At the rev-vdW-DF2//r²SCAN+rVV10 level, the reaction Al(CH3)2* + F* → Al vacancy + AlF(CH3)2(g) at a top Al atom (originally bonded to 3 O and 3 F) on α-Al2O3(0001) slab with a fluorinated surface holding 15.3 F per nm² (1.37 nm² cell) (remark: not checked against measurements) shows an energy to desorb the etch product of 1.63 eV.
According to ωB97M-V//ωB97X-D3(BJ), the gas-phase dissociation Zn(SMe) → Zn + SMe (remark: not checked against measurements) has a BDE at 0 K of 0.91 eV.
At the r²SCAN on r²SCAN+rVV10 geometries level, a surface Mo atom (bonded to 10 Mo, and to Cl of the adsorbate; level with the adsorbate-free surface's top heavy atom; one of 6 alike) beside reacted SOCl2 (split into S (on Mo), O (on Mo) and 2 × Cl (on Mo)) on bare Mo(110) (coverage 0.89 per nm²) (remark: other products may be lower) shows a Bader charge on Mo in the ground state of 0.13 e, a Bader charge on core-ionised Mo, counting the hole's positive charge of -0.29 e and a peak-to-peak variation of the initial-state molybdenum 3d5/2 shift among like atoms of 0.06 eV.
According to r²SCAN, an adatom of aluminum on the Al–Ni-terminated (110) facet of NiAl in the CsCl structure (ideal cut) (remark: this method missed its lab check on pure metals' adatoms) has an Em (∥ [001]) of 0.39 eV, a total activation energy of diffusion (E_form + E_mig) in the [001] direction, stoichiometric crystal at 300 °C of 1.65 eV, a diffusion barrier Em perpendicular to [001] of 0.59 eV and an activation energy for diffusion perpendicular to [001] (formation + migration), stoichiometric crystal at 300 °C of 1.85 eV.
At the transition-state theory on r²SCAN+rVV10 level, the reaction C2H5O* → C2H5* + O* at a full inhibitor layer of ethanol (bound by EtOH → C2H5O* + ½ H2; 4.7 per nm²) on bare (111) face of copper (1.48 nm² cell) (remark: this method missed its lab check on layers' densities and losses; with estimated vibrations) shows a logarithmic forward prefactor log10(νf/s⁻¹) at 250 °C of 13.8 and a 250 °C rate constant in the forward direction, as log10(k/s⁻¹) of -2.8.
According to GGA-PBEsol, the Σ89 (994)[1-10] symmetric tilt grain boundary in bcc W (remark: the same calculation in r2SCAN missed its lab check) has a σGB (grain boundary energy) of 2.870 J/m².
At the harmonic transition-state theory on RPBE//rev-vdW-DF2 level, the reaction AlH(N(CH3)2)* → AlH* + N(CH3)2* on Al/Ir-terminated IrAl(110) (remark: the barrier may be far too high, as the path may not begin at the reactant's lowest pose) shows a 300 °C reverse rate constant per site at unit coverages, log10(k/s⁻¹) of 10.0.
At the HSE level, an intact O2 molecule in the interstitial space of amorphous In–Ga–Zn oxide (In/Ga/Zn = 2/1/3) (at a site beside a void where it rests at charge 0 as a triplet O2 molecule, with O bonded to Zn at 2.15 Å, and O bonded to no metal, Fermi level at the conduction band minimum, against O2 gas) (remark: a learned potential made the glass; not checked against measurements, and a related check on crystals missed; without dispersion; one site in one model) shows an energy of formation for charge state 0 of 1.50 eV, an energy of formation for charge state -1 of 0.80 eV and an energy of formation for charge state -2 of 0.82 eV.
According to ωB97M-V//ωB97X-D3(BJ), gaseous NbOF⁻ (anion of: fluorooxoniobium) (remark: a ground state's spin is unsure) has a lowest-energy spin multiplicity of 4.
According to RPBE, Co at the Cu/TaN coincidence phase boundary, (111) plane of Cu against the N-terminated (0001) plane of WC-type TaN (one solute atom per 0.66 nm², matched at 4:3 surface cells, rotated by 30°, TaN strained by -0.6% and -0.6%) (remark: the same calculation in r2SCAN missed its lab check; an idealized interface, with no sites tried inside the TaN; the fracture surfaces are metastable) has a ΔW_sep per solute atom (Rice-Wang), solute on the TaN fracture surface, negative for embrittlement of -0.04 eV.
According to r²SCAN with semicore states, an O atom (bonded to 1 In, 2 Ga and 1 Zn at 1.88 to 2.29 Å) in amorphous indium gallium zinc oxide with an atomic ratio of In:Ga:Zn = 2:2:1 (defect-free, quenched sample 7) (remark: such values missed their lab check; a learned potential made the glass) has an electric quadrupole coupling constant C_Q of the O-17 nucleus of -2.90 MHz.
According to HSE, a P_C-F_i pair in 4H-SiC (in its lowest form at each charge) (remark: not checked against measurements) has a lowest principal elastic dipole moment at charge 0 (positive sign: defect expands the lattice) of 27.1 eV, an intermediate eigenvalue of the elastic dipole tensor in charge state 0 (positive for lattice expansion) of 28.5 eV and a largest principal value of the elastic dipole tensor in charge state 0 (positive for lattice expansion) of 29.7 eV.
According to ωB97X-D3(BJ), gaseous Ga(NCO) (name: (isocyanato)gallium) has a Ga–N interatomic distance of 1.893 Å.
At the PBEsol + Boltzmann transport with a constant mean free path level, LuNi2Si2 (space group I4/mmm) (r2SCAN structure) (remark: not checked against measurements) shows a transverse orbital magnetoresistance Δρ/ρ at Bλ = 100 T nm (averaged over three axes) of 0.82 %, a transverse orbital magnetoresistance Δρ/ρ at Bλ = 1000 T nm (averaged over three axes) of 24 %, a longitudinal orbital magnetoresistance Δρ/ρ at Bℓ = 100 T nm, averaged over three axes of 0.42 % and a longitudinal orbital magnetoresistance Δρ/ρ at Bℓ = 1000 T nm, averaged over three axes of 11 %.
At the transition-state theory on CCSD(T)//PBE0-D3(BJ) level, the gas-phase reaction Si(NMe2)3(NEtMe) → Si(NHMe)(NMe2)3 + C2H4 (remark: not checked against measurements) shows a log10 of the high-pressure-limit unimolecular rate constant k∞ in s⁻¹ at 200 °C of -18.5, a log10 of the high-pressure-limit unimolecular rate constant k∞ in s⁻¹ at 300 °C of -12.9 and a log10 of the high-pressure-limit unimolecular rate constant k∞ in s⁻¹ at 400 °C of -9.0.
According to rev-vdW-DF2, the reaction Ru(EtCp)(dmpd)* → Ru(CH3C(CH2)CHC(CH2)CH2)(EtCp)* + H* on Ru(10-15) (dmpd: 2,4-dimethylpentadienyl) (remark: this method missed its lab check; the barrier may be far too high, as the path may not begin at the reactant's lowest pose) has a barrier height from the adsorbed reactant to the transition state of 1.04 eV and an apparent activation energy relative to the gas-phase reactant of -3.09 eV.
According to r²SCAN, Si-for-Ru substitution at the Σ5 (310)[001] symmetric tilt grain boundary in RuAl of CsCl type (most stable site, one solute atom per 0.84 nm²) has a shortest Si-Ru distance from the solute of 2.30 Å, a shortest Si-Al distance from the solute of 2.45 Å, a Si solute charge from Bader analysis of 0.19 e and a V_Vor(Si solute) of 14.6 Å³.
According to PBE0-D3(BJ), the gas-phase reaction SnF4 + H2S → SnF3(SH) + HF has a magnitude of the imaginary vibrational frequency at the first-order saddle point of 815 cm⁻¹, a TS S-H bond distance (cleaving bond) of 1.591 Å, a TS Sn-F bond distance (cleaving bond) of 2.096 Å, a d(F-H) of the forming bond in the transition state of 1.214 Å and a d(Sn-S) of the forming bond in the transition state of 2.538 Å.
At the r²SCAN+rVV10 level, the reaction O-MoCl4* + H2O → O-MoCl3(OH)* + HCl (co-reactant's ligand exchange; following O-H* + MoCl5 → O-MoCl4* + HCl; the grafted Mo is bonded to one O of the surface) on α-cristobalite SiO2(101) with 4.9 Q3 silanols (single Si-OH) per nm² (1.63 nm² cell) shows a product-state bond length of the newly formed Mo–O bond of 1.90 Å and a product-state bond length of the newly formed H–O bond of 0.97 Å.
At the r²SCAN-D4/SMD//B3LYP-D4 level, the Si(GeH3)3-H + CH3CO3H reaction in water (Si-H bond oxidation, SiGe cluster model) (3 further explicit waters, etchant at 1 mol/L, one-step oxidation) (remark: this method missed its lab check; B3LYP-D4 and ωB97M-V disagree, so the saddle may be misplaced) shows a ΔG‡ at 25 °C (maximum rise in G from the reactants or any prior minimum) of 74.6 kJ mol⁻¹ and a lg(k/s⁻¹) per bond from Eyring theory at 25 °C and c(etchant) = 1 mol/L of -0.3.
According to DD-PBE0, F_O in amorphous In-Ga-Zn-O (In:Ga:Zn = 3:1:2) (at an O site originally bonded to Ga at 1.80 Å, In at 2.07 Å, In at 2.24 Å, Fermi level at the conduction band minimum, against ½F2 and ½O2) (remark: a learned potential made the glass; not checked against measurements; one site in one model) has an energy of formation for charge state +1 of -0.91 eV.
At the r²SCAN+rVV10 level, an N atom (bonded to 2 Si and 2 Ni of the surface) of reacted NO (split into N (on Ni and Si) and O (on Si)) on bare NiSi(010), in the setting Pnma, whose b is the shortest axis (coverage 0.89 per nm²) (remark: the thin slab distorts; the surface is metastable, as it has a lower form; other products may be lower) shows a shortest N(adsorbate)–Si(surface) bond length of 1.73 Å, a longest N–Si bond length to the surface of 1.76 Å, a shortest N(adsorbate)–Ni(surface) bond length of 1.98 Å, a longest N–Ni bond length to the surface of 2.24 Å and a Δz above the uppermost heavy atom of the adsorbate-free surface of 0.5 Å.
According to r²SCAN-D4/SMD//B3LYP-D4, the aqueous cleavage of the B-O bond of B(OH)2-OSi(OH)3 (a cluster model of borosilicate glass) by water (helped by H2SO4) (3 further explicit waters, etchant at 1 mol/L, its parts already together, an alternative to the lowest path found, associative path) (remark: this method missed its lab check) has a ΔG‡ at 25 °C (maximum rise in G from the reactants or any prior minimum) of 50.2 kJ mol⁻¹.
According to BEEF-vdW on rescaled rev-vdW-DF2 geometries, migration of the C atom deeper into Mo3Si at its Si-terminated (110) surface (1.5 C atoms/nm², from its most stable site up to 2.15 Å deep to that 2.15 to 4.3 Å deep) (remark: not checked against measurements) has an overall activation energy (no ZPE) of 1.66 eV.